DFT results

silicon, (Ga$_\text{Si}$–Au$_\text{Si}$) defect complex, charge -2, atom: Au with 3 Si at 2.36 Å and 1 Ga at 2.61 Å, part of the defect; r2SCAN ΔSCF (remark: such values missed their lab check, which had only other elements; the reference defect: the ground state's spin is unsure; one k-point can split like atoms by about 0.3 eV; the frozen core may make Au's shifts too large; less sure, as charge may have moved towards the hole); core-level Au 4f binding-energy shift (relative to Au on Si's site at charge -1) -0.66 eV; final-state (screening) part of the Au 4f shift (relative to Au on Si's site at charge -1) 0.11 eV